AlMoO4 (Cmmm)
functional: r²SCAN
ρ_calc: 5.23 g cm⁻³
E_hull (compound itself excluded from the hull): 41 meV/atom
energy of cohesion: 6.00 eV atom⁻¹

Ag2MnNiO4 (P2/m)
functional: r2SCAN+U
ρ_calc: 6.93 g cm⁻³
E_hull (compound itself excluded from the hull): -52 meV/atom

Cu2InGaS4 (I-4)
functional: r²SCAN
ρ_calc: 4.59 g cm⁻³
E_hull (compound itself excluded from the hull): 4 meV/atom
energy of cohesion: 3.78 eV atom⁻¹

Ga3RuY (Pm-3m)
functional: r2SCAN+rVV10
ρ_calc: 7.71 g cm⁻³
E_hull (compound itself excluded from the hull): 13 meV/atom
energy of cohesion: 4.67 eV atom⁻¹
N(EF): 0.33 per eV per atom